Computed values

PBEsol on HSE06 bands+SOC gives RbBeAs (P6̄m2) a directionally averaged electron mobility at 300 K of 197.4 cm²/(V s), a 300 K electron mobility parallel to the basal plane of 190.7 cm²/(V s), a μ_e,∥c (300 K) of 210.6 cm²/(V s), a hole mobility at 300 K averaged over x, y and z of 52.37 cm²/(V s), an in-plane (ab) hole mobility at 300 K of 77.09 cm²/(V s) and a μ_h,c (300 K) of 2.910 cm²/(V s).

r2SCAN gives In5GaP5As (P3m1) (-1% biaxial strain in the (11-20) plane) (remark: without LO-TO splitting) a highest phonon wavenumber at q = 0 (without LO–TO splitting) of 368 cm⁻¹.

r2SCAN gives Zr₄Cu₃In (P4/mmm) a cell volume per atom of 18.3 Å³/atom.

HSE06 gives FrLi3S2 (P-3m1) a calculated band gap of 3.52 eV.

HSE06 predicts that Zr4InN2S (P-6m2) (on the lattice of Zr4InC2S) has a density of states N(E) averaged over approximately E_F ± 0.2 eV of 0.362 states/eV per atom.

B3LYP gives NaLiMgCl₄ (P2/m) a calculated band gap of 7.23 eV.

PBEsol gives CaCu₂Se₂ (P3̄m1) a cell volume per atom of 18.9 Å³/atom.

r²SCAN+D3(BJ) gives BiSbTe₂Br₂ (Pm) a harmonic average of the effective mass of holes over crystal directions of 1.165 m_0.

r²SCAN+D3(BJ)-ATM predicts that Cs4Au2PBi (Amm2) has a harmonic average of the effective mass of holes over crystal directions of 1.067 m_0.

MS-B86bl gives AgAlSiSe4 (I-4) (-2% uniaxial strain along [001]) a calculated band gap of 2.07 eV.

PET-MAD-S 1.6 (machine-learned potential) gives WPd2 (Immm) a lowest optical phonon frequency at Γ (imaginary shown as negative) of 119.4 cm⁻¹.

HSE06 predicts that Zr2Ti2Ru (R-3m) has a cell volume per atom of 18.4 Å³/atom.

r2SCAN predicts that thortveitite-type Sc₂Ge₂O₇ (+3% biaxial strain parallel to (100)) has a longest center-to-vertex distance in the Sc coordination polyhedron of 2.184 Å and an out-of-plane strain ε_⊥ for the (100) orientation of -3.057 %.

r2SCAN gives CdInGaSe2Te2 (C2) (at 2 GPa) a static relative permittivity of 10.7.

PBEsol predicts that Cd3HgSTe3 (R3m) has a lowest optical phonon frequency at Γ (imaginary shown as negative) of 20.17 cm⁻¹, an average κ_L at 300 K of 1.567 W/m-K, a lattice thermal conductivity perpendicular to the c axis at 300 K of 1.748 W/m-K and an average κ_L at 300 K (isotopically pure) of 1.580 W/m-K.

HSE06+D3(BJ) gives HfTi₂S₆ (P3̄1m) (remark: without LO-TO splitting) a highest phonon wavenumber at q = 0 (without LO–TO splitting) of 386 cm⁻¹.

MACE-MPA-0 (machine-learned potential) predicts that TlAsSe₂ (R3m) (constrained to the TlAsTe₂ lattice) has a lowest optical phonon frequency at Γ (imaginary shown as negative) of -57.72 cm⁻¹.

SG4 predicts that HfZnAl₂ (P4/mmm) has a basal-plane ρλ of 14.56 10⁻¹⁶ Ω m² and a product of resistivity and electron mean free path along the c direction of 13.07 10⁻¹⁶ Ω m².

PBEsol gives Hg₆STe₅ (C222) a VRH shear modulus G of 13.82 GPa, a modulus of elasticity (Hill average) of 37.53 GPa, a VRH Poisson's ratio of 0.358, a polycrystalline longitudinal elastic wave velocity v_l of 2.812 km/s, a transverse acoustic velocity v_T in polycrystalline form of 1.322 km/s and a θ_D from elastic constants of 138.4 K.

HSE06+BSE predicts that Ba₂AlNbO₆ (Fm3̄m) (external pressure of 1.5 GPa) has an exciton binding energy (lowest direct state) of 0.779 eV and an index of refraction at 589 nm (excitons included) of 2.262.

rev-vdW-DF2 predicts that Li₂HfI₆ (R3̄) (remark: doubtful: it includes the strain energy of another functional's geometry) has a ΔE_f of -1.37 eV atom⁻¹.

HSE06 gives La₂Ge₂S (R3̄m) a calculated band gap of 0.00 eV.

AM05 predicts that RbIO₃ (R3m) has an orientationally averaged electronic relative permittivity ε_r,∞ of 3.516, a directionally averaged long-wavelength refractive index of 1.875 and an optical birefringence (extraordinary minus ordinary) of -0.141.

PET-OMAD-S (machine-learned potential) predicts that In₁₀PN (P2/m) has a cell volume per atom of 23.4 Å³/atom.